formula & symmetry & theory & G-modulus [GPa] & Young's modulus E [GPa] \\
\hline
DyZr3Ir2 & Pmc21 & DFT (r2SCAN) & 34 & 93 \\